DFT results

[SevenNet-l3i5 (machine-learned potential)] AlScO3 (space group #8): E_form = -3.14 eV per atom